Calculated properties

r²SCAN on HSE06 geometries gives an O vacancy defect paired with a C atom occupying an O lattice site (VO–CO) in o-HfO2 (Pca21) (charge +1, spin 1/2, on the O site with 4 Hf at a mean 2.18 Å and the O site with 4 Hf at a mean 2.18 Å, about C1 symmetry, nucleus: Hf with 6 O at 1.99 to 2.84 Å and 1 C at 2.15 Å, 2.15 Å from the atom with the most spin) (remark: this charge is never the stable one; the electron may be partly the host's own) a ∫(ρ↑ − ρ↓) dV over the atom's Voronoi cell of 0.004 electrons.